At the LDA level, a sheet of Si2Te (Cmcm) (2 layers) shows a WF of 4.26 eV.
According to HSEsol, the (100) surface of Cd2STe (Pmn21) (6.5 Å film) has a VBM depth below vacuum of 6.11 eV.
At the r2SCAN level, a (100) slab of orthorhombic Y4ZnGa3 (Imm2, orthorhombic) (4.0 Å thick) shows a computed energy gap of 0.00 eV.
According to PBEsol+DMFT, Cr2PtRh5 (Fmm2) (close pair) has a largest paramagnetic-state d-shell local moment at long times of 2.179 μB and a maximum equal-time d-shell moment of 2.920 μB.
According to HSE06, a (100)-oriented film of Sc2Al3Ge2 (about 10 Å thick, orientation given in the ordered crystal's axes, with indium in place of the outermost aluminum) has a WF of 4.07 eV.
According to rVV10, a two-dimensional structure of monoclinic ordered PtS0.75Se1.25 (Pm, monoclinic) (1 ML) (remark: doubtful) has a VBM depth below vacuum of 5.85 eV.
At the optB86b-vdW level, iridium at the indium position (IrIn) in WZ InP (1-in-18 replacement) (remark: doubtful) shows a cell spin magnetic moment of 0.497 μB and a maximum local spin moment of 0.173 μB.
According to HSE12s, orthorhombic ordered MgAs0.5Sb1.5 (Cmc2_1, orthorhombic) has a median optical transition energy of 2.650 eV.
At the vdW-DF level, a (100) slab of tetragonal Nb2Co2In (P4/mbm, tetragonal) (14.0 Å thick) shows a WF of 3.74 eV.
At the r2SCAN level, a (10-10) slab of hexagonal Hf6VAs2 (P-62m, hexagonal) (6.4 Å thick) shows an average nearest-neighbor distance ⟨dNN⟩ of 2.733 Å, a film thickness (nucleus to nucleus) of 4.688 Å and a shortest interatomic contact of 2.664 Å.
According to LDA, a neutral aluminum-site vacancy (VAl) (next to 4 Al, 2 Cu, 6 Ni and 2 Ti) in orthorhombic TiNi2CuAl2 (Amm2, orthorhombic) (24-atom supercell) has a N(E) within ~0.4 eV of EF of 0.658 states/eV per atom.
At the PBEsol level, the (11-20) surface of Nb2WMoC4 (P3m1) (5.9 Å film) shows a WF of 4.07 eV.
At the MS0 level, a (11-20) slab of rhombohedral HgGaSbTe (R3m, rhombohedral) (8.9 Å thick) shows a VBM depth below vacuum of 4.93 eV.
According to r2SCAN, cubic ordered Al0.25In0.75As (P-43m, cubic) has a computed largest gap near EF of 0.696 eV and a computed HOMO-LUMO gap of 0.696 eV.
According to r2SCAN, the (010) surface of Pd3AgTe (P21/m) (7.1 Å film) has an E_surf of 0.87 J/m^2.
According to HISS, a (001) slab of monoclinic RhNbO4 (P2/c, monoclinic) (10.2 Å thick) has a computed energy gap of 2.84 eV.
At the optB86b-vdW level, tetragonal Hf2Ni2GaBi (I-42d, tetragonal) (remark: doubtful: it includes the strain energy of another functional's geometry) shows a heat of formation of -0.49 eV per atom.
According to r2SCAN, aluminum at the cobalt position (AlCo) in cubic TiMnCo4 (F-43m, cubic) (1-in-16 replacement) (remark: doubtful) has a N(E) within ~0.4 eV of EF of 0.862 states/eV per atom, a spin polarisation of the electronic states near the Fermi level of -44.98 %, a cell spin magnetic moment of 35.63 μB and a maximum local spin moment of 3.788 μB.
According to HSE06, a (10-10) slab of hexagonal EuCdSn (P6_3mc, hexagonal) (12.7 Å thick) (remark: doubtful) has a N(E) within ~0.2 eV of EF of 0.310 states/eV per atom.
According to r2SCAN, hafnium at the zirconium position (HfZr) in tetragonal Zr2Co (I4/mcm, tetragonal) (1-in-16 replacement) has a N(E) within ~0.4 eV of EF of 1.023 states/eV per atom.
At the r2SCAN level, a (001)-oriented film of Ir2In5 (with a thickness of about 11 Å) shows a N(E) within ~0.2 eV of EF of 0.355 states/eV per atom.
According to LDA, the (100) surface of PbHg4Se5 (Imm2) (4.4 Å film) has an electron affinity of 3.81 eV.
According to HISS, a (010) slab of orthorhombic GdSeO3Cl (Pnma, orthorhombic) (10.5 Å thick) has a VBM depth below vacuum of 8.69 eV.
At the r2SCAN level, monoclinic ordered Sn0.25Ge0.5Si0.25Se2 (P2, monoclinic) shows an a of 5.975 Å, a b of 9.681 Å and a length of lattice vector c of 5.990 Å.
At the r2SCAN level, tetragonal SiO2 (I4_1/amd, tetragonal) shows a computed energy gap of 7.17 eV. In the lab, SiO2 (phase not stated) shows a band gap of 9.0 eV (300 K).
At the r2SCAN level, the (100) surface of Rb2KOCl (Cmcm) (8.2 Å film) shows a VBM depth below vacuum of 1.70 eV.
According to PBEsol, Sb substituting for S (site 4 of 5) in 15R-ZnS (R3m) (20% Sb) (remark: doubtful) has a cell spin magnetic moment of 0.306 μB and a maximum local spin moment of 0.116 μB.
According to HSE06, the (110) surface of Rb3CrH6 (Fm-3m) (9.3 Å film) has an electron affinity of 1.67 eV.
At the MS0 level, a (100) slab of tetragonal LaNbPO (P4/nmm, tetragonal) (6.0 Å thick) shows a WF of 3.21 eV.
According to r2SCAN, a (11-20) slab of trigonal ordered Mg0.5Hg0.25Zn0.25Te (P3m1, trigonal) (11.2 Å thick) has an E_surf of 0.25 J/m^2.
According to r2SCAN, orthorhombic La2RhGe (Amm2, orthorhombic) has a N(E) within ~0.4 eV of EF of 0.746 states/eV per atom.
According to r2SCAN+D3(BJ), a two-dimensional structure of rhombohedral HfTeHI (R3m, rhombohedral) (2-layer slab) (remark: doubtful) has a VBM depth below vacuum of 3.26 eV.